The reaction Cl* + H* → HCl(g) (recombinative desorption) at the two atoms of one dimer (Si-Cl and Si-H) on Si(001)-(2×1):H with one Ge atom in the nearest like top-layer position not directly bonded to the reaction site, which is itself not part of the H coverage (lateral cell area of 2.36 nm²) was studied in RPBE//r²SCAN+rVV10 (remark: not checked against measurements), where its reaction energy ΔEr to the isolated products equals 2.50 eV. Within HSE06-D3(BJ)//r²SCAN+rVV10, the reaction [CHO2]* + Ru(tmm)(CO)3 → [CHO2]Ru(tmm)(CO)2* + CO (Ru(tmm)(CO)3 = tricarbonyl(trimethylenemethane)ruthenium) at a full inhibitor layer of HCOOH (bound by HCOOH + OH* → CHO2* + H2O; 1.4 per nm²), less one molecule per cell, on methylated amorphous SiO2 (a model of SiOCH), with 2.8 Si-CH3 and 1.4 OH per nm² (1.45 nm² cell) (remark: not checked against measurements; one patch of a glass that a learned potential made; the slab may have a lower form) is found to have an adsorbed-product state energy with respect to the isolated reactants of 0.80 eV and a ΔEr for non-interacting reactants going to non-interacting products of 1.02 eV. the reaction SiO* → O* + Si* on Ru/Si-terminated CsCl-type RuSi(110) was studied in r²SCAN+rVV10//rev-vdW-DF2 (remark: not checked against measurements; a pose that displaces a surface atom is lower), where its energy change of the surface reaction, each species adsorbed on its own equals 0.33 eV. Within RPBE//r²SCAN+rVV10, the reaction MoO2Cl2 → MoO2Cl* + Cl* on clean Co(0001) (slab cell with a surface area of 0.84 nm²) (remark: not checked against measurements) is found to have a ΔEr for forming the adsorbed products from the non-interacting reactants, with the surface annealed of -0.98 eV. Within optB88-vdW//rev-vdW-DF2, the surface reaction CH₃C_ads → CH₂C_ads + H_ads on C54-type TiSi₂(131) terminated by both Si and Ti atoms (axis convention a < b < c) (remark: not checked against measurements) is found to have an energy change of the surface reaction, each species adsorbed on its own of 0.16 eV. The reaction [C5H7O2]* + Mo(NtBu)2(NMe2)2 → NMe2* + [C5H7O2]Mo(NtBu)2(NMe2)* (Mo(NtBu)2(NMe2)2 = bis(tert-butylimido)bis(dimethylamido)molybdenum) at a full inhibitor layer of acetylacetone (enol) (bound by Hacac → C5H7O2* + ½ H2; 3.3 per nm²), less one molecule per cell, on clean Mo(110) (slab cell with a surface area of 1.54 nm²) was studied in optB88-vdW//r²SCAN+rVV10 (remark: not checked against measurements), where its adsorbed-product state energy with respect to the isolated reactants equals 0.21 eV. Within RPBE//rev-vdW-DF2, the Ni(PF₃)* ⟶ Ni* + PF₃* dissociation on the Si-terminated (111) facet of NiSi₂ (remark: this method puts whole depositions too far uphill) is found to have an energy change of the surface reaction, each species adsorbed on its own of 1.09 eV. Within rev-vdW-DF2, the elementary step RuCl₂(CO)₃* + AlH₃* → RuCl(CO)₃* + AlH₃Cl* on Al-terminated RuAl(100) (remark: this method puts whole depositions too far uphill) is found to have an energy change of the surface reaction, each species adsorbed on its own of -1.17 eV. Within r²SCAN on r²SCAN+rVV10 geometries, the reaction Si-O + H2O → Si-OH + H-O of one molecule with one Si-O bond in amorphous HfSiO₄ network (single site picked for low TS energy, d(Si–O) = 1.59 Å, attacked Si coordination 4 O, leaving O coordination 1 Si + 1 Hf, ∠Si–O–Hf = 117°) (remark: the same calculation in r2SCAN+rVV10 missed its lab check on reaction energies; a learned potential made the glass; other bonds change too; the search is unsure in glasses with a metal; the attacked bond doesn't fully break) is found to have a reaction energy relative to the gas-phase molecule and the pristine glass (negative = exothermic) of -0.24 eV. Within rev-vdW-DF2//r²SCAN+rVV10, the reaction Ge2H6 → GeH2(GeH3)* + H* on clean p(2×2)-reconstructed Ge(100) surface with asymmetric dimers (slab cell with a surface area of 1.28 nm²) (remark: not checked against measurements) is found to have an adsorbed-product state energy with respect to the isolated reactants of -1.34 eV. The reaction Ru(tmm)(CO)3 → Ru(tmm)(CO)2* + CO* (Ru(tmm)(CO)3 = tricarbonyl(trimethylenemethane)ruthenium) on clean Ru(0001) (slab cell with a surface area of 1.01 nm²) was studied in r²SCAN+rVV10 (remark: not checked against measurements), where its ΔEr for forming the adsorbed products from the non-interacting reactants, with the surface annealed equals -4.26 eV. Within optB88-vdW//rev-vdW-DF2, the reaction AlH(Cp)* → AlH* + (Cp)* on Al/Sc-terminated Al3Sc(111) (remark: this method puts whole depositions too far uphill) is found to have an energy change of the surface reaction, each species adsorbed on its own of -0.47 eV. decomposition of adsorbed RhH(PF₃)₄ to adsorbed RhH(PF₃)₃ and adsorbed PF₃ on Al/Rh-terminated RhAl(110) was studied in r²SCAN+rVV10//rev-vdW-DF2 (remark: this method puts whole depositions too far uphill), where its energy change of the surface reaction, each species adsorbed on its own equals -3.56 eV. the elementary step Al(N(CH₃)₂)Cl* → N(CH₃)₂* + AlCl* over IrAl(110) (Al/Ir-terminated) was studied in r²SCAN+rVV10//rev-vdW-DF2 (remark: this method puts whole depositions too far uphill), where its energy change of the surface reaction, each species adsorbed on its own equals 0.43 eV. The reaction [C6H6N]* + HfCp2Cl2 → Cl* + [C6H6N]Hf(C5H5)2Cl (HfCp2Cl2 = dichlorobis(cyclopentadienyl)hafnium) at a full inhibitor layer of aniline (bound by aniline → C6H6N* + ½ H2; 5.4 per nm²) on clean Cu(111) (slab cell with a surface area of 1.48 nm²) was studied in r²SCAN+rVV10 (remark: not checked against measurements; a surface atom is drawn up, over an unknown barrier), where its adsorbed-product state energy with respect to the isolated reactants equals 0.84 eV and its ΔEr for non-interacting reactants going to non-interacting products equals 2.02 eV. Al(CH₃)₂ClI(ads) → Al(CH₃)ClI(ads) + CH₃(ads) on Al₃Ta(110) with Al termination was studied in r²SCAN+rVV10//rev-vdW-DF2 (remark: this method puts whole depositions too far uphill), where its energy change of the surface reaction, each species adsorbed on its own equals -0.46 eV.